{"formula": "Ru3ZnSi2", "sg": "P4/mmm", "xc": "r2SCAN, with independent particles", "film k at 193 nm": 1.35, "film RI at 193 nm": 2.37, "film thickness required to reach an optical density of 3 at 193 nm [nm]": 77}
{"formula": "delta-Ni₂Al₃", "xc": "r2SCAN, from the Fermi surface", "average plasma frequency [eV]": 5.36}